Simulation summary

Q: What does RPBE on rescaled rev-vdW-DF2 geometries give for Rh in place of one Cu atom 3.6 Å below the Cu(100) surface (remark: the same calculation in rev-vdW-DF2 missed its lab check on pure metals)?
A: The reaction energy ΔE for host + Rh(s) → Rh-substituted host + Cu(s) is -0.04 eV and the E_seg (vs. equivalent site 5.4 Å deep, negative when this site is preferred) is 0.01 eV.

Task: estimate the LAK on r2SCAN geometries result for a Ga atom (bonded to 4 O; 3.29 Å from the defect) at an O vacancy (charge +2; the missing O was bonded to 1 Ga and 2 Zn; nearest metals Zn at 2.0 Å, Ga at 2.4 Å, Zn at 2.7 Å, Zn at 2.8 Å and Ga at 3.3 Å) in amorphous In-Ga-Zn-O (In:Ga:Zn = 2:1:3) (remark: such values missed their lab check; a learned potential made the glass; includes a lasting rearrangement of the glass).
Answer: nuclear quadrupole coupling constant C_Q of ⁷¹Ga 9.2 MHz